Simulation summary

Within r2SCAN+rVV10, the etch step *YBr + HBr(g) → *YBr-Br + H (on 1 O) (HBr splitting its H-Br bond; once the site has reacted with 1 HBr) on bare bixbyite Y2O3(111) (1.94 nm² cell) is found to have a ZPE(product) − ZPE(separated reactants) of 0.15 eV.
An O atom (bonded to 2 In and 2 Ga; 3.71 Å from the defect) at an O vacancy holding one H (charge -1; as H on metal; the missing O was bonded to 3 Ga; nearest metals Ga at 1.7 Å, Ga at 2.0 Å, Ga at 2.2 Å, Ga at 3.0 Å and Zn at 3.3 Å) in a-InGaZnO4 (cooling rate 3 K/ps) was studied in LAK on r2SCAN geometries (remark: such values missed their lab check; a learned potential made the glass; metals trap two of the electrons, and in HSE06 such forms are almost never as stable as charge +1), where its ¹⁷O QCC (C_Q) equals 2.83 MHz.
a regular O atom near the interface of amorphous Al2O3 on SnO(001) (6.1 Å into the amorphous Al2O3 from interface 2, total charge +1, reaction: O-H → H on another O, sought towards the channel's middle) was studied in r2SCAN+rVV10 (remark: one path at one site in one model; not checked against measurements), where its Ea (forward) equals 0.21 eV, its reverse activation energy equals 0.93 eV and its ΔE_rxn equals -0.73 eV.
Within r²SCAN, B on Ge's site in alpha-quartz GeO2 [P3121] (net spin 2 μB at charge +1 and 1 μB at charge 0, in a metastable form at charge +1) (remark: the same atoms are lower as another defect; one charge would lose its carrier to a band; depends on the cell's size) is found to have a total mass-weighted distortion ΔQ (+1/0) of 1.12 amu^½ Å and a maximum displacement of any atom between the q = +1 and q = 0 geometries of 0.06 Å.
Within r²SCAN, Cl at a vacancy trap site in niobium [Im-3m] (Cl coordinated by 5 Nb) (remark: rough, from a coarse k-mesh) is found to have an Ω_rel of 2.2 Å3.
The tantalum–zirconium complex (TaHf–ZrHf) in monoclinic hafnia (charge -1, spin 1, about C1 symmetry, nucleus: Hf with 7 O at 2.06 to 2.24 Å, 4.04 Å from the atom with the most spin) was studied in r2SCAN on HSE06 geometries, where its spin density integrated over the atom's Voronoi cell equals 0.012 electrons.
The band of the Ge-O stretch of O bonded to Ge and Mo (one mode per cell) at the reacting site before the step MoO2Cl* → MoO2* + Cl* (earlier: MoO2Cl2 dissociates at its bond to Cl) on clean (100) face of germanium with p(2×2)-ordered buckled dimers (1.3 nm² surface cell) was studied in r2SCAN+rVV10 (remark: not checked against measurements), where its IR band intensity per simulation cell (electric field along the surface normal) equals 6.0 km/mol.
A surface Zr atom (bonded to 6 O, and to N of the adsorbate; 1.0 Å below the adsorbate-free surface's top heavy atom) beside the adsorbed product of the step O-H* + Ta(NtBu)(NEt2)3 → O-Ta(NtBu)(NEt2)2* + HNEt2 on hydroxylated monoclinic ZrO2(001), with 7.5 bridging OH per nm² (coverage 0.93 per nm²) was studied in PBEsol ΔSCF on r2SCAN+rVV10 geometries (remark: its lab check passed, but had no case like this; the product may have lower forms; less sure for a transition metal in a compound), where its Zr 3d5/2 BE shift from the substrate signal equals -0.14 eV.
Within r²SCAN, tin dioxide [P42/mnm] (rutile-type, [110] uniaxial tension, all other stress components relaxed) (remark: past the first instability in r2SCAN) is found to have a stiffness of the softest long-wavelength acoustic mode at a tensile strain of 10% of 31.1 GPa and a stiffness of the softest long-wavelength acoustic mode at a tensile strain of 12.5% of 29.7 GPa.
Substitutional chromium on the aluminum site (CrAl) in alpha-aluminum oxide [R-3c] (q = +2, S = 1/2, approximately C1 symmetry) was studied in PBEsol on HSE06 geometries, where its total spin-up minus spin-down population of the Al atoms equals 0.02 electrons, its total spin-up minus spin-down population of the Cr atoms equals 1.00 electrons and its total spin-up minus spin-down population of the O atoms equals -0.02 electrons.
Within HSE06 on r2SCAN geometries, Mo on Si's site at the perfect 60° dislocation in Si [Fd-3m] (Burgers vector 1/2⟨110⟩, line along ⟨110⟩, glide plane (111), core structure: glide set, with a 5/7 ring and its core atoms paired along the line, one defect per 15.4 Å of line) (remark: the same calculation in r2SCAN missed its lab check) is found to have a defect–dislocation binding energy at EF = EV + 0.23 eV, positive for attraction of 1.32 eV and a defect–dislocation binding energy at EF = EV + 0.73 eV, positive for attraction of 1.04 eV.
Within HSE06 ΔSCF on r2SCAN+rVV10 geometries, an N atom (in a molecule with no bond to the surface; bonded to 2 H and C; accepting an H bond from N, donating 2 H bonds to N) of intact adsorbed aniline on NH2/NH-terminated a-Si3N4 (4.3 NH2 nm⁻², 4.3 NH nm⁻²) (surface coverage 0.86 nm⁻²) (remark: its lab check passed, but had no case like this; one small patch, and a learned potential made the glass; the surface is metastable, as it has a lower form) is found to have a BE(N 1s) relative to E_vac of the surface prior to adsorption (single-line experimental calibration) of 402.84 eV and a N 1s BE shift from the substrate signal of 1.77 eV.
Substitutional oxygen on the tellurium site (OTe) in Mg3CdTe4 [P-43m] (chemically ordered alloy) was studied in r2SCAN+rVV10 with HSE06 band edges + a polaron self-interaction correction (remark: spin-orbit coupling matters here, and is left out; may be too deep; a charge may not be stable; the host's gap may be too narrow), where its charge-state transition level (1+/0) referenced to the VBM equals 0.08 eV and its charge-state transition level (1+/0) under the CBM equals 2.67 eV.
The band of the O-H stretch of OH bonded to Hf and Si (one mode per cell) at the reacting site before the step Hf-O-H* + AlMe3 → Hf-O-AlMe2* + CH4 (earlier: HfCl4 binds at O-H and loses Cl as HCl, then H2O replaces the grafted group's Cl with OH, releasing HCl (three times)) on α-cristobalite SiO2(101) surface with 4.9 single silanol groups per nm² (1.6 nm² surface cell) was studied in rev-vdW-DF2 (remark: not checked against measurements), where its IR band intensity per simulation cell (electric field along the surface normal) equals 14 km/mol.
atomic O on the Al-terminated RuAl(100) surface (the most weakly bound atom of an adsorbed layer of 5.6 O atoms/nm² (4 per cell), with the others left on the surface, most stable site) was studied in rev-vdW-DF2, where its frequency ν of the softest of the three localized O modes with the host held fixed equals 193 cm-1, its O vibrational frequency (second highest of three modes, frozen lattice) equals 457 cm-1 and its vibrational wavenumber of O in the frozen host (highest of its three modes) equals 556 cm-1.
Na migration by the vacancy mechanism in NbSi2 [P6222] (on Si's site, paired with a vacancy of Si) was studied in optB86b-vdW on r2SCAN geometries (remark: the same calculation in r2SCAN missed its lab check), where its extrinsic diffusion activation energy (fixed vacancy concentration) equals 0.73 eV.
Within r2SCAN+rVV10//rev-vdW-DF2, I* on Ir(111) with 7.8 pre-adsorbed Cl* per nm² (supercell area of 1.03 nm²) (remark: the same calculation in rev-vdW-DF2 missed its lab check on clean surfaces; the layer rearranges into a higher form than its reference, and a lower one may exist; the search may have missed a lower arrangement of the layer) is found to have a surface binding energy of the adsorbate, Eb (negative if bound) of -2.19 eV and a change in adsorption energy relative to the clean surface (positive = weaker binding) of 1.16 eV.
Within HSE, the iron–lithium complex (Fe_Ga–Li_i) in gallium nitride (charge 0, spin 2, about Cs symmetry, nucleus: Ga with 4 N at 1.91 to 1.96 Å, 3.15 Å from the atom with the most spin, mean of 2 alike) (remark: the isotropic part lacks core polarization) is found to have an isotropic hf interaction constant a of ⁶⁹Ga of 10.3 MHz and an anisotropic part (A∥ − a_iso)/2 of the ⁶⁹Ga hyperfine interaction of 0.95 MHz.
Within r2SCAN with semicore states, an O atom (bonded to 1 Ga and 2 Zn at 1.84 to 1.99 Å) in non-crystalline Ga-Zn oxide of metal composition Ga:Zn = 2:1 (quenched structure 5, no defects) (remark: such values missed their lab check; a learned potential made the glass) is found to have a ¹⁷O QCC (C_Q) of 5.40 MHz.
Substitutional silver on the scandium site (AgSc) in bixbyite scandia (lattice site of multiplicity 8 and Wyckoff letter a, bonded to 6 O, bond lengths averaging 2.12 Å) was studied in HSE, where its FWHM at 300 K of the luminescence from electron capture by a centre of charge -1 equals 0.72 eV.
Within r2SCAN+rVV10, a C atom (bonded to 3 H and N; C-N 1.45 Å) of intact adsorbed Sn(NMe2)4 on adsorbate-free cubic-phase TaN(100) with structural distortion (surface coverage 0.65 nm⁻²) (remark: the thin slab distorts; the surface is metastable, as it has a lower form; at best metastable, as a reacted form is lower) is found to have a C-H bond length (min) of 1.09 Å, a largest bonded C–H distance of 1.10 Å and a height z (z = 0 at the top heavy atom of the adsorbate-free surface) of 5.6 Å.
Within ωB97M-V/SMD//B3LYP-D4, the aqueous oxidation of the Al-N bond of Al(OH)2(H2O)-NH2 (a cluster model of AlN) by Br2 (3 further explicit waters, etchant at 1 mol/L, multistep oxidation) (remark: this method missed its lab check; a structure keeps a stray imaginary mode; includes the metal's uptake of water; the metal may hold too few waters) is found to have a Gibbs free energy change from the isolated reactants to transition state 3 (aluminum–nitrogen bond scission) at 25 °C of 29.2 kJ/mol.
Within PBE0-D3(BJ)//ωB97X-D3(BJ), the gas-phase reactant complex (RC) in which (CH3)3CNH2 meets Co(acac)2 ahead of protolytic exchange to Co((CH3)3CNH)(acac) + Hacac (quartet; Hacac: acetylacetone (enol), acac: acetylacetonate) (remark: not checked against measurements) is found to have an enthalpy change from the free reactants at 298 K of -52.0 kJ/mol.
[Hf(C6H4O2)(H2O)6]²⁺ dissolved in water (dodecahedral, singlet, ligand bound by 2 phenolic O; ligand, in any protonation state: catecholate) was studied in ωB97M-V/SMD//B3LYP-D4 with 12 explicit outer waters, where its total charge on the outer waters from IAO population analysis equals 0.59 e.